When O on N's site next to O on N's site in h-BN (space group P63/mmc) (at the measured lattice, charge -1, spin 1/2, about C1 symmetry, nucleus: B with 3 N at 1.44 to 1.48 Å, 3.47 Å from the atom with the most spin) is calculated with r2SCAN on HSE06 geometries (remark: in a test radical the isotropic part was over 25% off the all-electron value), the isotropic ¹¹B hyperfine coupling constant is 5.60 MHz and the A_dip(¹¹B) (A∥ = A_iso + 2A_dip) is 2.24 MHz.